{"compound": "K₃BiO₄(010)", "space_group": "P1̄", "system": "12.3-Å-thick slab", "method": "PBEsol", "electron affinity χ [eV]": 3.56}
{"compound": "SrCa2Te3", "space_group": "Immm", "system": "(001) surface, 13.6 Å film", "method": "LDA", "electron affinity χ [eV]": 3.44}
{"compound": "InAt₃", "space_group": "C2/m", "system": "ultrathin sheet, 1L", "method": "LDA", "electron affinity χ [eV]": 4.65}
{"compound": "HfO₂(100)", "space_group": "Pmn2₁", "system": "8.5-Å-thick slab", "observed": "HfO2 (phase not stated): electron affinity = 2.7 eV", "method": "r2SCAN", "electron affinity χ [eV]": 1.93}
{"compound": "ScTaS₄", "space_group": "P2/m", "system": "ultrathin sheet, 1L", "method": "LDA", "electron affinity χ [eV]": 6.14}
{"compound": "Rb₂PoBr₆(111)", "space_group": "Fm3̄m", "system": "6.2-Å-thick slab", "method": "PBEsol", "electron affinity χ [eV]": 3.81}
{"compound": "LiTlZnSe2", "space_group": "C2/m", "system": "(010) surface, 4.1 Å film", "method": "r2SCAN", "electron affinity χ [eV]": 2.43}
{"compound": "SrLaAgSe3", "space_group": "P21/m", "system": "(100) surface, 7.6 Å film", "method": "LDA", "electron affinity χ [eV]": 3.97}
{"compound": "YScCr₂O₈(100)", "space_group": "I4̄m2", "system": "6.9-Å-thick slab", "method": "r2SCAN", "electron affinity χ [eV]": 5.25}
{"compound": "CdZn₂S₂Te(112̄0)", "space_group": "P3m1", "system": "4.1-Å-thick slab", "method": "WC", "electron affinity χ [eV]": 3.10}
{"compound": "SrAgBiSe₃(010)", "space_group": "P2₁/m", "system": "10.4-Å-thick slab", "method": "HSE06", "electron affinity χ [eV]": 3.72}
{"compound": "Rb₂CdFCl₃(100)", "space_group": "Immm", "system": "11.1-Å-thick slab", "method": "HSE12s", "electron affinity χ [eV]": 2.17}